Calculated properties

- conversion of adsorbed Mo(CH2CHCH2) and adsorbed oxygen into adsorbed Mo(CH2CCH2) and adsorbed OH on Mo(111): harmonic transition-state theory on optB88-vdW//rev-vdW-DF2 (remark: the same calculation in rev-vdW-DF2 missed its lab check on barriers) log10 of the forward reaction rate per site in s⁻¹ at unit coverages and 200 °C 0.3, log10 of the forward reaction rate per site in s⁻¹ at unit coverages and 300 °C 2.4, log10 of the forward reaction rate per site in s⁻¹ at unit coverages and 400 °C 4.0, log10(k_rev/s⁻¹) at 300 °C, per site at unit coverages 7.6
- TiN (space group Fm-3m), Mo migration by the vacancy mechanism, on Ti's site, paired with a vacancy of Ti: optB86b-vdW on r2SCAN geometries (remark: the same calculation in r2SCAN missed its lab check) Ea for diffusion at constant cv 4.13 eV
- Nb-substituted SnO2 (P42/mnm, 3.12% of the Sn sublattice, dopant concentration 8.6×10²⁰ cm⁻³), periodic charge-neutral doping, pristine r2SCAN lattice constants, SOC not included: LAK on r2SCAN geometries (remark: not checked against measurements; dopant states pin the Fermi level, so the carrier count is an estimate) mean energy of the second-lowest majority-spin Nb d level in the conduction band (above the valence band edge) 4.43 eV, bottom of the second-lowest majority-spin Nb d level in the conduction band (above the valence band edge) 4.16 eV, top of the second-lowest majority-spin Nb d level in the conduction band (above the valence band edge) 4.58 eV, filling of the second-lowest majority-spin Nb d level in the conduction band 0.0 %, share on Nb of the second-lowest majority-spin Nb d level in the conduction band 71 %
- gaseous IrHCl2: ωB97M(2)//PBE0-D3(BJ) ΔE(BS singlet − triplet) 19.9 kJ/mol
- SiH2(NMe2)2 adsorbed on hydroxylated anatase TiO2(001), with 4.7 terminal OH per nm², associative (non-dissociative) adsorption at 0.78 nm⁻²: r2SCAN+rVV10 (remark: the real surface's reconstruction is left out) surface deformation energy 1.76 eV, distortion energy of the adsorbate, E_dist,ads 2.78 eV, interaction energy between the distorted adsorbate and distorted surface -6.03 eV, ΔEc,nl on adsorption (nonlocal dispersion term) -0.76 eV
- Pt5TlP (space group P4/mmm, no. 123), DFT-r2SCAN optimised crystal structure: r2SCAN + SOC ρ₀λ product along a (constant mean free path approximation) 34.0 ×10⁻¹⁶ Ω m², c-axis ρ₀λ figure of merit in the constant-mean-free-path approximation 21.6 ×10⁻¹⁶ Ω m², resistivity-mean free path product ρλ in the constant-λ approximation (from the orientationally averaged conductivity) 28.5 ×10⁻¹⁶ Ω m²
- initially bare Al(110), after adsorbing 17.8 S per nm², 0.90 nm² cell: r2SCAN+rVV10 (remark: a rebuilt layer, which a real surface needn't reach) initial mean Bader charge on lifted surface Al with 4 bonds to added S 0.03 e, ⟨q_Bader⟩ after modification, lifted surface Al bonded to 4 added S 2.36 e, mean Al–Al back-bond length before modification (intact bonds, lifted surface Al bonded to 4 added S) 2.798 Å, post-modification mean bond distance of intact back bonds to Al for lifted surface Al coordinated by 4 added S 3.414 Å
- TS for gas-phase activation of NH3 by Co(CH2CHCH2)(CO)2 via oxidative addition to form CoH(CH2CHCH2)(NH2)(CO)2, via the spin-singlet route: ωB97X-D3(BJ) magnitude of the imaginary vibrational frequency 876 cm-1, Hirshfeld group charge Q of the atoms originating from the first reactant 0.13 e
- clean RuAl(110), Ru atom (in C10H9Ru; bonded to 8 C, and to 2 Al and 2 Ru of the surface) of reacted RuCp2 (split into C10H9Ru (on Al and Ru) and H (on Ru)), adsorption density 1.00 nm⁻²: PBEsol ΔSCF on r2SCAN+rVV10 geometries (remark: its lab check passed, but had no case like this; its calibration, in a metal, may not carry over; other products may be lower; less sure for a transition metal in a compound) binding energy of the Ru 3d5/2 photoemission line (zero at the Fermi level, calibrated using one measured line) 280.00 eV
- N on O's site in amorphous Ga-Zn oxide (Ga:Zn = 1:5), at an O site originally bonded to Zn at 1.82 Å, Zn at 2.05 Å, Zn at 2.12 Å, Zn at 2.18 Å, Fermi level at the conduction band minimum, against ½N2 and ½O2: r2SCAN meta-GGA (remark: a learned potential made the glass; not checked against measurements, and a related check on crystals missed; one site in one model; the holes would rather be in the valence band) charged-state formation energy (q = +1) 5.74 eV
- aqueous cleavage of the Si-Si bond of SiH2(OH)-SiH2BH3⁻ (a cluster model of boron-doped silicon) by water, direct pathway with no adduct intermediate, in pure water, 3 extra water molecules treated explicitly: ωB97M-V/C-PCM//B3LYP-D4 (remark: this method missed its lab check) ΔG(separated reactants → reactant complex) at 25 °C 15.7 kJ/mol, ΔGTS vs. isolated reactants (Si–O formation + Si–Si scission + 4 H transfers, T = 25 °C) 183.7 kJ/mol, ΔGPC relative to isolated reactants (T = 25 °C) -91.9 kJ/mol
- monoclinic HfO2 (space group P21/c, no. 14), Ru_Hf defect, charge 0, spin 1, about C1 symmetry, nucleus: Ru with 6 O at 1.92 to 2.19 Å, part of the defect and with the most spin: DD-PBE0 on HSE06 geometries (remark: not checked against measurements) ¹⁰¹Ru nuclear quadrupole coupling constant e²qQ/h -231 MHz